Calculations on Ca3MgTe4 (space group P4/mmm) with a fit to the RPA's screening (on r2SCAN's bands) yield an inverse range of the dielectric screening of 1.18 Å⁻¹.

With r²SCAN, we obtain for GaSc3O6 (space group Ia-3, cubic) a crystal density of 4.37 g/cm3, an E_hull (compound itself excluded from the hull) of 43 meV atom⁻¹ and a cohesive energy (E_coh) of 6.55 eV/atom.

Calculations on SrIrGe3 (space group I4mm) with r²SCAN yield a volume of 20.3 Å³/atom.

Calculations on silicon telluride (Si2Te3) (space group P-31m, trigonal) with r2SCAN+D4 yield a volume of 28.5 Å³/atom.